| compound | space group | case | theory | remark | result |
|---|---|---|---|---|---|
| diamond cubic silicon | Fd-3m | complex of substitutional Te and substitutional C, charge 0, C3v symmetry, local vibrational mode: the only one, 2-fold degenerate | HSE06 at r2SCAN's lattice | - | harmonic vibrational frequency (64-site supercell, single k-point) 814 cm-1 |
| a-SiO2 with 4.1 surface OH sites per nm² | - | band of the Si-O stretch of OH bonded to Si (mixed with the motion of the slab's own bonds; the lower in wavenumber of 2 such; one mode per cell) at the reacting site before the step O-H* + O-SiH3* → (O)2SiH2* + H2 (earlier: SiH3(NiPr2) binds at O-H and loses NiPr2 as HNiPr2), 1.5 nm² supercell | rev-vdW-DF2 | such values missed their lab check in r2SCAN+rVV10; one small patch, and a learned potential made the glass | vibrational frequency in the harmonic approximation 904 cm-1 |
| β-Si3N4(0001) (NH2: 6.0 nm⁻², NH: 6.0 nm⁻²) | - | band of the rock of NH2 bonded to N (mixed with the bend of NH bonded to Mo and N; one mode per cell) at the reacting site after the step N-MoF5* + N2H4 → N-MoF4(NHNH2)* + HF (earlier: MoF6 binds at N-H and loses F as HF; one surface proton had also moved), 1.5 nm² supercell | DFT-PBEsol | such values missed their lab check in r2SCAN+rVV10; the product may have lower forms | vibrational frequency in the harmonic approximation 1165 cm-1 |